First-principles data

gaseous La(SH)3⁺, doublet, cation of: tris(sulfanyl)lanthanum; ωB97X-D3(BJ); shortest center-to-ligand La-S distance 2.589 Å; largest La–S separation between centre and ligand 2.736 Å; smallest ∠(S–La–S) 61 °; largest sulfur–lanthanum–sulfur bond angle 103 °